Computed values

According to DD-RSH-CAM+SOC, AgS2Sc (P3m1) has a computed smallest direct gap of 3.383 eV.
According to DFT-PBEsol, Fe2Pd7 (P-62m) (in the unit cell of Fe2Ni7) has a density of states within about 0.2 eV of the Fermi level of 0.746 states/eV per atom, a spin polarisation near the Fermi level of -14.78 % and a largest spin moment on one atom of 2.707 μB.
At the MEAM (force field) level, Pd3Ti (Pmmn) (-1.5% biaxial strain parallel to (001)) shows an energy relative to the unstrained cell of 5.481 meV/atom and a mean in-plane stress, positive in tension of -3.979 GPa.
At the rMS-RPBEl level, Co4Pt5Zn (P4/mmm) shows a magnetic moment of 0.93 μB/atom.
According to PET-MAD-S 1.6+D3(BJ) (machine-learned potential), BiBrPo (P3m1) has an elastic constant C44 of 13.28 GPa and a Poisson's ratio (Hill average) of 0.295.
According to PBEsol+SOC, MgReS4 (Cmmm) has a magnetic moment of 0.11 μB/atom.
At the DFT (LDA) level, C3BrN (P21/m) (at 3 GPa) shows a computed band gap of 3.14 eV.
According to PET-OMat-S (machine-learned potential), Cd2Pb3S5 (I4/mmm) (-0.75% biaxial strain parallel to (100)) has an energy relative to the unstrained cell of 0.890 meV/atom and a mean in-plane stress, positive in tension of -0.762 GPa.
According to DFT-PBEsol, Mg2Pb3Se5 (R-3m) (+1% biaxial strain parallel to (11-20)) has a computed band gap of 0.19 eV.
According to rev-vdW-DF2, cyclohexasulfur (S) has a lowest optical phonon at the zone centre (negative if imaginary) of 97.68 cm⁻¹.
At the DFT (r2SCAN) level, SrMnCl4 (P2/m) shows a largest spin moment on one atom of 4.548 μB.
According to PET-OMAD-S (machine-learned potential), AgIr3V2 (P4/mmm) has a formation energy of -0.25 eV/atom.